With r²SCAN, we obtain for the (110) surface of Pt8Al21 (space group I41/a) (ending in Al over Al and PtAl) a work function of 4.3 eV.
Calculations on GaTaNi$_2$(110) (space group #225) (outermost layer GaTaNi2, subsurface GaTaNi2) with r²SCAN yield an outer atoms move out from slab middle (Ni) of -0.13 Å, an outer atoms move out from slab middle (Ta) of 0.03 Å and an outer atoms move out from slab middle (Ga) of 0.01 Å.
Calculations on the Ni$_{Li}$ defect in TlLiS (space group #129) (at the defect's most favorable μ limit) with r²SCAN+rVV10 with HSE06 band edges yield a formation energy with Fermi level at valence band top (charge +3) of -0.45 eV, a formation energy with Fermi level at valence band top (charge +2) of -0.97 eV, a formation energy with Fermi level at valence band top (charge +1) of -0.66 eV, a formation energy with Fermi level at valence band top (charge 0) of 0.48 eV and a formation energy with Fermi level at valence band top (charge -1) of 1.97 eV.
Calculations on N$_{O}$–Al$_{Ga}$ in monoclinic Ga$_2$O$_3$ with PBE0 (remark: Al_Ga–N_O(+5) may not be converged; Al_Ga–N_O(+4) has rearranged away from the named sites; the host may rearrange around Al_Ga–N_O(+4); the host may rearrange around Al_Ga–N_O(+5)) yield a transition level above valence band (+5/+4) of 0.99 eV.